With r2SCAN, we obtain for the (100) facet of C15 UMn₂ (terminated by a half-occupied layer of U, with 2 Mn beneath) an outward relaxation of surface U atoms relative to the slab center of -0.18 angstrom.